First-principles data

Formula; Space group; System; Method; Result
Eu4MgIn3; R-3m; on the lattice of Ca4MgIn3; PET-OMat-S (machine-learned potential); "C44 15.58 GPa; Poisson's ratio (Hill) 0.313; aggregate compressional wave velocity VP 3.006 km s⁻¹; polycrystalline shear wave velocity 1.570 km s⁻¹; Debye characteristic temperature from elastic data 170.0 K"
hexagonal BaCuSb; P6_3/mmc; -; CHGNet 0.3.0+D3(BJ) (machine-learned potential); volume per atom 28.0 Å³/atom
orthorhombic TiCo6Al6; Immm; (001) in-plane biaxial strain of -2%; SevenNet-l3i5 (machine-learned potential); volume per atom 12.5 Å³/atom
tetragonal copper peroxide; P4_2/mnm; -; LDA; heat of formation -0.35 eV/atom